crystal & symmetry & case & theory & remark & result & experimental value \\
\hline
Sn3Si5Ge8 & P1 & neutral Sn vacancy (site 2 of 3), 32-atom cell & PBEsol & doubtful & net spin moment of the cell 0.111 μB; largest spin moment on one atom 0.018 μB & - \\
Bi$_{3}$SbTe$_{6}$ & Pm, monoclinic & two-dimensional structure, thickness of 2 layers & LDA & - & calculated band gap 0.5 eV & - \\
coesite (SiO2) & C2/c & neutral O vacancy (site 3 of 5), 24-atom cell & LDA & - & calculated widest gap near the Fermi level 4.760 eV; calculated gap between filled and empty levels 4.760 eV & undoped SiO2 (quartz, P3121): band gap = 9.0 eV (approximate) \\
AuZr$_{2}$ & I4/mmm, tetragonal & silver dopant on a gold site ($\mathrm{Ag_{Au}}$), 1 out of 9 & r2SCAN & doubtful: the average over energy may be far from the value at the Fermi level itself, and can even change the other way & density of states within about 0.4 eV of the Fermi level 0.586 states/eV per atom & - \\
Ti$_{4}$WC$_{5}$ & R$\bar{3}$m, rhombohedral & - & PBE & - & density of states within about 0.4 eV of the Fermi level 0.250 states/eV per atom & - \\
chalcopyrite ZnGeP$_{2}$ & - & neutral antisite zinc on the germanium sublattice ($\mathrm{Zn_{Ge}}$), supercell size: 32 atoms & PBE & - & mean outward shift of the defect site's first shell of neighbours 0.008 Å; largest shift of a host atom 0.061 Å & - \\
ordered Sn$_{1.5}$Si$_{3.5}$C & Cm, monoclinic & - & PET-OMat-S (machine-learned potential) & - & shear modulus (Hill average) 24.37 GPa; Young's modulus (Hill average) 65.51 GPa; highest zone-centre vibration of the computed cell 766.3 cm⁻¹; Poisson's ratio (Hill average) 0.344; longitudinal speed of sound in a polycrystal 4.903 km/s; transverse speed of sound in a polycrystal 2.389 km/s & - \\
theta-CuAl$_{2}$ & I4/mcm, tetragonal & - & LDA & - & density of states within about 0.2 eV of the Fermi level 0.340 states/eV per atom & - \\
MnFe2Ni3 & P2/m & - & PBEsol & - & formation energy 0.0 eV per atom & - \\
MoW$_{2}$TaS$_{8}$ & Pmm2, orthorhombic & chlorine dopant on a sulfur site ($\mathrm{Cl_{S}}$) (next to 2 Ta and 1 W), 1 out of 16 & GFN1-xTB (tight binding) & - & density of states within about 0.4 eV of the Fermi level 0.190 states/eV per atom & - \\
rock-salt CdS & Fm$\bar{3}$m, cubic & neutral sulfur-site vacancy ($\mathrm{V_{S}}$), supercell size: 32 atoms & PBEsol & - & mean outward shift of the defect site's first shell of neighbours 0.075 Å; largest shift of a host atom 0.075 Å & - \\
AlCuCoV & P4mm, tetragonal & - & SevenNet-l3i5 (machine-learned potential) & doubtful: it relaxed to a cell whose proportions differ from the given one's by over 8% & volume 13 Å³ per atom & - \\